Simulation summary

InGaZnO4 (amorphous, low density, 4.75 g/cm³), In atom (bonded to 5 O at 2.00 to 2.43 Å), defect-free quenched configuration #6 by r2SCAN with semicore states (remark: such values missed their lab check, which had only other elements; a learned potential made the glass) → quadrupole coupling constant C_Q of ¹¹⁵In -366 MHz
a-In–Ga–Zn–O with cation ratio In:Ga:Zn = 4:2:3, In atom (with a share of the trapped electrons; neighbours O at 2.11, 2.12, 2.17 and 2.20 Å; nearest metal Zn at 2.60 Å; 2.17 Å from the defect) at an O vacancy holding one H (charge -1; as H on metal; the missing O was bonded to 1 In, 1 Ga and 2 Zn; nearest metals Zn at 1.6 Å, In at 2.0 Å, In at 2.2 Å, Zn at 2.3 Å and Ga at 3.0 Å) by HSE06 on r2SCAN geometries (remark: such values missed their lab check, which had only other elements; a learned potential made the glass; it may ionize in a larger cell; metals trap two of the electrons, and in HSE06 such forms are almost never as stable as charge +1) → quadrupole coupling constant C_Q of ¹¹⁵In -195 MHz, quadrupolar asymmetry 0.27
amorphous In-Ga-Zn oxide (In:Ga:Zn = 2:1:1), In atom (with a share of the trapped electrons; neighbours O at 2.16, 2.17 and 2.38 Å; nearest metal Zn at 2.71 Å; 5.19 Å from the defect) at interstitial H (charge -1; as a hydroxyl; nearest metals In at 2.5 Å, In at 2.7 Å, Zn at 2.8 Å, Zn at 2.8 Å and In at 2.9 Å) by r2SCAN (remark: such values missed their lab check, which had only other elements; a learned potential made the glass; the structure isn't a minimum in HSE06; metals trap two of the electrons, and in HSE06 such forms are almost never as stable as charge +1; includes a lasting rearrangement of the glass) → quadrupole coupling constant C_Q of ¹¹⁵In 386 MHz, quadrupolar asymmetry 0.74
amorphous In-Zn oxide (In:Zn = 1:1), In atom (bonded to 5 O and 1 H; to 6 O without the defect; 2.03 Å from the defect) at an O vacancy holding one H (charge -1; as H on metal; the missing O was bonded to 2 In and 1 Zn; nearest metals In at 1.9 Å, Zn at 2.1 Å, In at 2.2 Å, In at 3.2 Å and Zn at 3.6 Å) by HSE06 on r2SCAN geometries (remark: such values missed their lab check, which had only other elements; a learned potential made the glass; the structure isn't a minimum in HSE06; it may ionize in a larger cell; metals trap two of the electrons, and in HSE06 such forms are almost never as stable as charge +1) → quadrupole coupling constant C_Q of ¹¹⁵In 167 MHz
amorphous ternary oxide containing indium and gallium in a mole ratio of 1 to 1, In atom (bonded to 6 O at 2.06 to 2.36 Å), defect-free quenched configuration #1 by LAK on r2SCAN geometries (remark: such values missed their lab check, which had only other elements; a learned potential made the glass) → quadrupole coupling constant C_Q of ¹¹⁵In -233 MHz
amorphous In-Ga-Zn oxide (In:Ga:Zn = 10:1:1), In atom (bonded to 5 O; to 6 O without the defect; 2.36 Å from the defect) at an O vacancy (charge +2; the missing O was bonded to 3 In and 1 Zn; nearest metals Zn at 2.3 Å, In at 2.3 Å, In at 2.4 Å, In at 2.7 Å and Zn at 3.1 Å) by LAK on r2SCAN geometries (remark: such values missed their lab check, which had only other elements; a learned potential made the glass) → quadrupole coupling constant C_Q of ¹¹⁵In 351 MHz
a-In–Ga–Zn–O with cation ratio In:Ga:Zn = 3:1:2, In atom (bonded to 5 O; to 6 O without the defect; 2.19 Å from the defect) at an O vacancy (charge +2; the missing O was bonded to 2 In and 2 Zn; nearest metals Zn at 1.9 Å, In at 2.2 Å, In at 2.3 Å, Zn at 2.5 Å and In at 3.6 Å) by LAK on r2SCAN geometries (remark: such values missed their lab check, which had only other elements; a learned potential made the glass; the sign means little, as η is near 1) → quadrupole coupling constant C_Q of ¹¹⁵In -311 MHz
a-In–Ga–Zn–O with cation ratio In:Ga:Zn = 1:1:2, In atom (bonded to 5 O; 3.76 Å from the defect) at an O vacancy holding one H (charge +1; as H on metal; the missing O was bonded to 1 In and 2 Zn; nearest metals Zn at 1.8 Å, In at 2.0 Å, Zn at 2.8 Å, Zn at 2.9 Å and Zn at 3.0 Å) by HSE06 on r2SCAN geometries (remark: such values missed their lab check, which had only other elements; a learned potential made the glass) → quadrupole coupling constant C_Q of ¹¹⁵In 303 MHz
amorphous In-Ga oxide (In:Ga = 2:1), In atom (bonded to 6 O; 3.97 Å from the defect) at interstitial H (charge +1; as a hydroxyl; nearest metals Ga at 2.4 Å, In at 2.7 Å, Ga at 2.8 Å, Ga at 3.0 Å and In at 3.2 Å) by HSE06 on r2SCAN geometries (remark: such values missed their lab check, which had only other elements; a learned potential made the glass) → quadrupole coupling constant C_Q of ¹¹⁵In 325 MHz